Calculated properties

Formula & Symmetry & Functional & Remark & Formation energy [eV atom⁻¹] \\
\hline
rhombohedral VCu$_3$S$_3$Se & #160 & DFT (PBEsol) & - & -0.60 \\
cubic PdFe$_3$C & #221 & rVV10 & - & 0.11 \\
orthorhombic NbVP$_2$ & #26 & r2SCAN+SOC & - & -0.89 \\
monoclinic ordered Cu$_2$Sn$_{0.5}$Si$_{0.5}$S$_3$ & #8 & SevenNet-0+D3(BJ) (machine-learned potential) & - & -0.46 \\
orthorhombic Ni$_2$Ru$_3$ & #65 & AM05 & doubtful: it includes the strain energy of another functional's geometry & 0.16 \\
orthorhombic CuAgSc$_2$ & #63 & DFT (LDA) & - & -0.27 \\
cubic Cu$_2$ScLa & #225 & DFT (r2SCAN) & - & -0.11 \\
rhombohedral PdTiS$_2$ & #166 & PET-OMat-S (machine-learned potential) & - & -0.91 \\
rhombohedral ordered Mg$_{0.8}$Cd$_{0.2}$S & #160 & TM & - & -1.30 \\
GaAlBi2 & R3m & SevenNet-l3i5 (machine-learned potential) & - & 0.05 \\
tetragonal Nb$_2$MgSi$_2$ & #127 & optB88-vdW & - & -0.29 \\
Li3BiSe3S & Cm & rev-vdW-DF2 & - & -0.73 \\
rhombohedral BSiSbN$_4$ & #146 & r2SCAN+rVV10 & doubtful: it includes the strain energy of another functional's geometry & -0.48 \\
Li2PbSnS2Se2 & C2 & SevenNet-0 (machine-learned potential) & - & -0.78 \\
La2PtZn & Amm2 & DFT (LDA) & - & -0.67 \\
monoclinic Sn$_2$SiN$_4$ & #11 & PET-MAD-S 1.6 (machine-learned potential) & - & -0.21 \\
Fr2CaTe2 & Ibam & PET-MAD-S 1.6 (machine-learned potential) & - & -1.40 \\
tetragonal ordered TaW$_{0.5}$Mo$_{1.5}$ & #123 & r2SCAN-L & - & -0.15 \\
Ti2Ge & P63/mmc & DFT (LDA) & - & -0.66 \\
monoclinic Ni$_2$Ir$_2$V & #12 & optB88-vdW & - & -0.26 \\
monoclinic ordered In$_{0.5}$Al$_{0.5}$Sb$_{0.25}$As$_{0.75}$ & #8 & r2SCAN+D3(BJ)+SOC & - & -0.40 \\
cubic AgAuZrMg & #216 & TPSS & doubtful: it includes the strain energy of another functional's geometry & -0.38 \\
monoclinic InAlCaO$_4$ & #11 & DFT (PBEsol) & - & -2.52 \\
BaAuZn2 & R-3m & PET-OMAD-S (machine-learned potential) & - & -0.36 \\